rev-vdW-DF2 run on adsorbed RuH2(PF3)4 on Ru(0001) (remark: an adsorbed state has a lower form, perhaps behind a barrier; some starts fell apart, so it may be short-lived) finished: adsorption-induced change in zero-point energy = -0.04 eV, net Bader charge of the adsorbate = -0.10 e, ΔWF on adsorption, 1.59 nm² per adsorbate = -0.59 eV, highest harmonic vibrational frequency of the adsorbate = 1914 cm^-1
rev-vdW-DF2 run on adsorbed CH3CHCH2 on Mo(110) finished: adsorption-induced change in zero-point energy = -0.04 eV, net Bader charge of the adsorbate = -0.77 e, ΔWF on adsorption, 1.12 nm² per adsorbate = -0.45 eV, highest harmonic vibrational frequency of the adsorbate = 2996 cm^-1